Computed values

MACE-MPA-0 (machine-learned potential) run on Ca2Pt7GaP3 (I-4m2), neutral Pt vacancy (site 1 of 4), 26-atom cell, from the pure elements finished: formation energy E_f = 1.18 eV
PBEsol run on ordered PbS₀.₇₅Se₀.₂₅ (Fmm2, No. 42), neutral sulfur on the lead site (next to 5 S and 1 Se), pure-element reservoirs, 32-atom supercell finished: formation energy E_f = 2.94 eV
r2SCAN run on LiAlO₂ (I4₁/amd, No. 141), neutral oxygen vacancy defect, pure-element reservoirs, 40-atom supercell finished: formation energy E_f = 7.51 eV
HSE06 run on Co2TiO4 (Imma), neutral Ti-on-Co antisite (6-fold site), 28-atom cell, from the pure elements (remark: not the ground state; doubtful: it includes the strain energy of another functional's geometry) finished: formation energy E_f = -2.98 eV
HSE06 run on La₃Rh₉B₂Ge (P3̄m1, No. 164), neutral rhodium vacancy defect (10-fold site), pure-element reservoirs, 30-atom supercell (remark: doubtful: it includes the strain energy of another functional's geometry) finished: formation energy E_f = 0.71 eV
PET-MAD-S 1.6 (machine-learned potential) run on La₂Rh₄Ge₃Si (P4̄m2, No. 115), neutral germanium on the silicon site, pure-element reservoirs, 40-atom supercell finished: formation energy E_f = 0.27 eV
PBEsol run on MoCrPt₁₄ (P4/mmm, No. 123), neutral interstitial boron atom, pure-element reservoirs, 32-atom supercell finished: formation energy E_f = 0.33 eV
HSE06 run on Cu₂GeSTe₂ (Cm, No. 8), neutral copper on the germanium site, pure-element reservoirs, 30-atom supercell (remark: doubtful: it includes the strain energy of another functional's geometry) finished: formation energy E_f = 0.73 eV
HSE06 run on BaMg6Zn4 (P-6m2), neutral Mg interstitial, 33-atom cell, from the pure elements (remark: doubtful: it includes the strain energy of another functional's geometry) finished: formation energy E_f = 1.88 eV
PET-OMat-S (machine-learned potential) run on Fe₄RhNi₃ (Pmma, No. 51), neutral rhodium on the nickel site (site 3 of 3), pure-element reservoirs, 32-atom supercell finished: formation energy E_f = 0.19 eV
LDA run on Y₈CN₃ (R3̄m, No. 166), neutral carbon vacancy defect, pure-element reservoirs, 48-atom supercell (remark: doubtful: it includes the strain energy of another functional's geometry) finished: formation energy E_f = 1.85 eV
r2SCAN run on bcc Sr, neutral lattice vacancy, pure-element reservoirs, 32-atom supercell finished: formation energy E_f = 0.92 eV
HSE06 run on ordered Ta₀.₈₇₅Nb₀.₁₂₅C (P2/m, No. 10), neutral carbon vacancy defect (site 3 of 4), pure-element reservoirs, 32-atom supercell (remark: doubtful: it includes the strain energy of another functional's geometry) finished: formation energy E_f = 0.60 eV
SCAN+rVV10 run on TaRu2RhAl2 (P4mm), neutral Rh vacancy (site 1 of 2), 48-atom cell, from the pure elements (remark: doubtful: it includes the strain energy of another functional's geometry) finished: formation energy E_f = 3.05 eV
LDA run on Sr₂Au₂PAs (P6̄m2, No. 187), neutral gold vacancy defect (next to 3 P), pure-element reservoirs, 24-atom supercell (remark: doubtful: it includes the strain energy of another functional's geometry) finished: formation energy E_f = 1.20 eV
r²SCAN+SOC run on Ru₅Pt₇ (Cm, No. 8), neutral platinum vacancy defect (site 4 of 7), Pt-rich limit, 36-atom supercell (remark: doubtful: it includes the strain energy of another functional's geometry) finished: formation energy E_f = 1.59 eV
MACE-MPA-0 (machine-learned potential) run on RuIrNi₂Al₄ (R3̄m, No. 166), neutral iridium vacancy defect, pure-element reservoirs, 32-atom supercell finished: formation energy E_f = 1.77 eV
HSE06 run on Zr₂NbPd (P4/mmm, No. 123), neutral niobium on the palladium site, pure-element reservoirs, 32-atom supercell (remark: doubtful: it includes the strain energy of another functional's geometry) finished: formation energy E_f = 2.38 eV
PBEsol run on In2BPAs2 (Imm2), neutral P interstitial, 30-atom cell, from the pure elements finished: formation energy E_f = -1.13 eV
r²SCAN+rVV10 run on Ca₂PtPd₃Al₄ (P4̄m2, No. 115), neutral palladium on the platinum site, pure-element reservoirs, 40-atom supercell finished: formation energy E_f = 0.60 eV
r²SCAN+SOC run on HfTi3Mo4C8 (P2/m), neutral C vacancy (site 3 of 3), 32-atom cell, from the pure elements (remark: doubtful: it includes the strain energy of another functional's geometry) finished: formation energy E_f = -0.11 eV
r2SCAN run on Cd₄Zn₂Se₅Te (Cm, No. 8), neutral cadmium vacancy defect (site 4 of 4), pure-element reservoirs, 36-atom supercell finished: formation energy E_f = 3.51 eV
r2SCAN run on anti-Ruddlesden–Popper Ca₄Bi₂O, neutral calcium vacancy defect (14-fold site), pure-element reservoirs, 35-atom supercell finished: formation energy E_f = 3.55 eV
r²SCAN+SOC run on TaIrRh (P6₃/mmc, No. 194), neutral iridium on the tantalum site, pure-element reservoirs, 36-atom supercell finished: formation energy E_f = 2.89 eV
r2SCAN run on NaLaNiWO₆ (P2₁/m, No. 11), neutral oxygen vacancy defect (site 4 of 4), pure-element reservoirs, 40-atom supercell (remark: doubtful: it includes the strain energy of another functional's geometry) finished: formation energy E_f = 5.59 eV
MACE-MPA-0 (machine-learned potential) run on La₄Pt (I4/m, No. 87), neutral lanthanum vacancy defect, Pt-rich limit, 25-atom supercell finished: formation energy E_f = 0.24 eV
PBEsol run on RbSO₂H (C2/m, No. 12), neutral oxygen vacancy defect (site 2 of 3), pure-element reservoirs, 40-atom supercell finished: formation energy E_f = 2.82 eV
HSE06 run on cubic perovskite CsCdCl₃, neutral cesium self-interstitial, pure-element reservoirs, 40-atom supercell (remark: doubtful: it includes the strain energy of another functional's geometry) finished: formation energy E_f = 0.80 eV
PET-OMat-S (machine-learned potential) run on Au5AgGa2 (I4/mcm), neutral Au vacancy (6-fold site), 32-atom cell, from the pure elements finished: formation energy E_f = 0.09 eV
PBEsol run on CaAg₂ZnF₈ (C2/m, No. 12), neutral interstitial copper atom, pure-element reservoirs, 24-atom supercell finished: formation energy E_f = -1.06 eV
PBEsol run on K₂SrCd₂O₄ (C2/m, No. 12), neutral oxygen self-interstitial, pure-element reservoirs, 27-atom supercell finished: formation energy E_f = 0.39 eV
PBEsol run on Hg2Zn4SeTe5 (P3m1), neutral Te vacancy (site 3 of 5), 36-atom cell, from the pure elements (remark: doubtful: the cell, or its vacuum, may be too small for this result) finished: formation energy E_f = 1.86 eV